Computed values

[SOGGA11] Cu3La2Ge (space group No. 25), on the lattice of La2Zn3Ge: density of states within about 0.2 eV of the Fermi energy = 0.631 states/eV per atom